Computed values

| compound | space group | case | theory | size of cubic forces relative to harmonic forces in per cent for classical thermal motion | percentage contribution of four-phonon processes to the scattering of heat-carrying phonons | coherence contribution to lattice thermal conductivity in percent |
|---|---|---|---|---|---|---|
| GeS2 | I-42d | at 600 K | r2SCAN | 23 | 22 | 4 |